Calculated properties

1. chalcopyrite AgGaS2 [I-42d]: DFT-LDA a-axis length 5.590 Å, c 10.50 Å, ρ 4.892 g/cm3, ⟨d_NN⟩ 2.332 Å, shortest interatomic distance 2.287 Å; vs lab value: a = 5.755 Å, density = 4.72 g/cm³ (chalcopyrite, X-ray)
2. BaSrTi₂O₆ (BST50) [P4mm, No. 99]: DFT (PBE) a-axis length 5.603 Å, c 4.072 Å, ρ 5.412 g/cm3, ⟨d_NN⟩ 2.078 Å, mean interatomic distance between titanium and its 6 nearest neighbouring atoms 2.004 Å
3. Bi₂Se [P3̄m1, No. 164], selenium-site chlorine (Cl(Se)) (6-fold site), on 1 of 12 sublattice sites: DFT (PBEsol) a-axis length 4.199 Å, c 23.91 Å, ⟨d_NN⟩ (dopant site, 6-fold coordination) 3.211 Å, volume change per atom 1.081 %
4. TaNbN₂ [P6̄m2, No. 187]: DFT-LDA a-axis length 2.913 Å, c 5.695 Å, ρ 11.98 g/cm3, ⟨d_NN⟩ 2.200 Å, shortest interatomic distance 2.197 Å